First-principles data

Task: estimate the GGA-PBEsol result for a neutral vacancy on the selenium sublattice (4-fold site) in KRbSe$_5$ (Cm, monoclinic) (28-atom supercell, referenced to the pure elements).
Answer: formation energy 1.1 eV

Task: estimate the GGA-PBEsol result for Ga$_2$Ni$_4$ScZr (Amm2, orthorhombic).
Answer: volume 14 Å³/atom

Task: estimate the AM05 result for platinum substituting for silver (4-fold site) in Ag$_2$S$_3$Si (P2$_1$/c, monoclinic) (12.5% Pt doping) (remark: doubtful).
Answer: computed widest gap near the Fermi level 0.748 eV

Task: estimate the LDA result for the neutral platinum self-interstitial in GaMgPt$_2$ (P6$_3$/mmc, hexagonal) (periodic cell with 32 atoms).
Answer: density of states within about 0.4 eV of the Fermi level 0.362 states/eV per atom

Q: What does r²SCAN give for the (0001) surface of ZrZn3 (P63/mmc) (4.3 Å film)?
A: The work function is 4.4 eV.

Task: estimate the optB88-vdW result for a neutral vacancy on the hafnium sublattice (next to 9 Ag and 1 Pd) in Ag$_3$Hf$_2$Pd (P4mm, tetragonal) (24-atom supercell, referenced to the pure elements) (remark: doubtful: it includes the strain energy of another functional's geometry).
Answer: formation energy 1.1 eV

Task: estimate the GGA-PBEsol result for Ag$_3$AuIn$_8$(111) (Pm$\bar{3}$m, cubic) (3.8 Å thick) (remark: doubtful).
Answer: density of states within about 0.2 eV of the Fermi level 0.572 states/eV per atom

Q: What does LDA give for a neutral hydrogen interstitial defect in Sb$_2$SnSr$_2$ (P4/mbm, tetragonal) (30-atom supercell, referenced to the pure elements) (remark: doubtful: it includes the strain energy of another functional's geometry)?
A: The formation energy is 0.0 eV.

Q: What does r2SCAN+SOC give for a neutral As vacancy (site 4 of 5) in Ga3Al3NAs5 (Pm) (24-atom cell)?
A: The density of states within about 0.4 eV of the Fermi level is 0.102 states/eV per atom.

Q: What does HSE give for Pt$_{16}$Sn$_2$W$_9$ (Immm, orthorhombic) (closely spaced impurity pair) (remark: doubtful: it includes the strain energy of another functional's geometry)?
A: The interaction energy of the pair (negative for attraction) is -0.239 eV.

Q: What does HSE give for GaInTe$_3$ (Cc, monoclinic)?
A: The computed band gap is 1.4 eV.

Q: What does MACE-MPA-0 (machine-learned potential) give for a neutral vacancy on the tellurium sublattice (site 3 of 4) in HgTe$_4$Zn$_3$ (Pm, monoclinic) (32-atom supercell, referenced to the pure elements)?
A: The formation energy is 1.7 eV.